First-principles data

Compound	Space group	Case	Method	Remark	Result
gaseous BiOF	-	name: fluorooxobismuth	G0W0@ωB97X-D3(BJ)//ωB97X-D3(BJ)	not checked against measurements	electron binding energy of occupied level 2, numbered downward from the highest with degenerate levels taken together 10.9 eV; electron binding energy of occupied level 3, numbered downward from the highest with degenerate levels taken together 11.3 eV; electron binding energy of occupied level 4, numbered downward from the highest with degenerate levels taken together 14.0 eV; electron binding energy of occupied level 5, numbered downward from the highest with degenerate levels taken together 14.2 eV; electron binding energy of occupied level 6, numbered downward from the highest with degenerate levels taken together 19.0 eV; electron binding energy of occupied level 7, numbered downward from the highest with degenerate levels taken together 27.6 eV
atomic Al on Al-precovered Ru(0001) (13.8 Al/nm²)	-	slab area 1.02 × 10⁻¹⁴ cm² per cell	rev-vdW-DF2	this method missed its lab check on clean surfaces; the surface itself rearranges	E_form relative to bulk Al -0.36 eV; shift in adsorption energy vs. the clean surface (positive if weaker) 0.47 eV
Si–O bond cleavage in SiF3-OSi(OH)3 (a cluster model of SiO2) by H3PO4 in aqueous solution	-	microsolvated with 1 extra H2O, 1 mol·L⁻¹ etchant, associative (via adduct)	LC-ωPBE-D3(BJ)/SMD//B3LYP-D4	this method missed its lab check; in ωB97M-V/SMD it lies below a neighboring minimum, so is no barrier from that side	Gibbs free energy of TS3 (H transfer) relative to the separated reactants at 25 °C 23.6 kJ mol⁻¹
Si(100)-(2×1), with one Cl on each dimer atom	-	Si atom (in SiH2; bonded to 2 H, and to Cl and Si of the surface) of reacted SiH2 (turned into ClH2Si (with Cl from the slab, on Si)), coverage 0.85 per nm²	PBEsol ΔSCF on r2SCAN+rVV10 geometries	not checked against measurements; other products may be lower	silicon 2p3/2 core-electron binding energy shift (ΔCEBE) from Si bonded to 2 H in gaseous SiH2 -2.33 eV
GaAl3P4	P-43m, No. 215	Ga-site Cr, ordered alloy	hybrid DFT (HSE06)	this method missed its lab check on levels	luminescence band width at 300 K for capture of a hole by the defect with charge -1 0.27 eV
the gas-phase ion-pair formation e⁻ + Mo(NCMe)2 → Mo(NCMe)⁻ + MeCN⁺ + e⁻	-	NCMe: acetonitrile	B2GP-PLYP-D3(BJ)//ωB97X-D3(BJ)	not checked against measurements; a ground state's spin is unsure	thermochemical threshold at 0 K 13.42 eV
Zn solute at the fcc Rh Σ5 (001) twist boundary	-	substitutional solute on the Rh site, 2.77 atoms nm⁻²	r2SCAN + Landauer transport	this method missed its lab check on pure metals' clean boundaries; may not be converged	solute-induced increase in specific grain boundary resistance 0.095 fΩ m²; resistance-area product 0.494 fΩ m²; mean electron reflection probability 54.0 %; Landauer G/A 1.094 ×10¹⁵ S/m²
rutile tin dioxide	-	Sn-site Ni, charge -1, spin 3/2, about D2h symmetry, nucleus: Ni with 6 O at 2.00 to 2.03 Å, part of the defect and with the most spin	PBEsol on HSE06 geometries	transition-metal guests' couplings missed their lab check; the ground state is unsure; the orbital term is left out, and may be large	dipolar hyperfine parameter T for ⁶¹Ni (A∥ = A_iso + 2T) 13.3 MHz
bare GaN(10-10)	-	ordered monolayer of the sulfonic acid C12H26O3S (R-SO3H → RSO3* + H*, R = dodecyl, H* on a surface anion), 2.43 molecules per nm², 2 per cell	rev-vdW-DF2	not checked against measurements	energy change per molecule on reaction of the gas with the uncoated surface (negative if energy is released) -4.61 eV; area-normalised energy of reaction between the uncoated substrate and the vapour (negative when exothermic) -11.2 eV/nm²
hexagonal La2O3(0001) hydroxylated to 10.0 OH groups/nm²	-	surface O atom (bonded to 2 H and 2 La; donating an H bond to F, donating an H bond to O; 0.2 Å above the adsorbate-free surface's top heavy atom) beside intact adsorbed MoF6, θ = 0.83 nm⁻²	r2SCAN on r2SCAN+rVV10 geometries	one of several forms of this termination; the surface is metastable, as it has a lower form; a bond of the surface opens; a little less sure, as it converged slowly	net Bader charge of the core-ionized oxygen atom, core-hole charge included -0.87 e
Zr in place of one N atom 4.3 Å below the TiN(100) surface	-	Zr relaxes off the site	r2SCAN+rVV10 on rescaled rev-vdW-DF2 geometries	the same calculation in rev-vdW-DF2 missed its lab check on pure metals	E_sub(Zr_N), references solid Zr and gaseous NH3 − 3/2 H2 11.70 eV
tantalum	Im-3m, No. 229	randomly distributed substitutional In on Ta sites, defect-to-lattice-site ratio 3.0:100	DFT (PBEsol)	-	calculated density 16.9 g/cc; volume change relative to the perfect crystal with the same number of lattice sites (uncertainty at least 0.5 percentage points) 0.6 %